DFT results

We ran r2SCAN+rVV10 on NaPdPS4 (#140) and found that its bulk modulus is 27 GPa.
We ran r²SCAN on K3Y(BO3)2 (#58) and found that its bulk modulus is 77 GPa.
When K2GeSe4 (#14) is calculated with r2SCAN+rVV10, the bulk modulus is 18 GPa.
When NiGaMo2O8 (P1) is calculated with r2SCAN+U, the bulk modulus is 177 GPa.
When shandite Co3Sn2S2 is calculated with r²SCAN, the bulk modulus is 113 GPa.
We ran r²SCAN on Ca3PtZn2 (#62) and found that its bulk modulus is 39 GPa.
When wurtzite gallium(III) antimonide (#186) is calculated with r²SCAN, the bulk modulus is 53 GPa. Experimentally, GaSb (F-43m) has a bulk modulus of 56.5 GPa.
We ran r²SCAN on BeCdSn2As4 (#82) and found that its bulk modulus is 61 GPa.
When NbPt6Ga (#225) is calculated with r²SCAN, the bulk modulus is 256 GPa.
When AlSiTe3 (P-31m) is calculated with r2SCAN+rVV10, the bulk modulus is 30 GPa.
When Zr3Mo3P2N (P-62m) is calculated with r²SCAN, the bulk modulus is 209 GPa.
We ran r²SCAN on Sr3Ta2O7 (#139) and found that its bulk modulus is 164 GPa.
When Mg2RuGe (#194) is calculated with r2SCAN+rVV10, the bulk modulus is 100 GPa.
When BaCuInF7 (#15) is calculated with r2SCAN+U, the bulk modulus is 54 GPa.
We ran r2SCAN+rVV10 on HfZrC2 (P4/mmm) and found that its bulk modulus is 242 GPa.
When Zr4BN2 (C2/m) is calculated with r²SCAN, the bulk modulus is 171 GPa.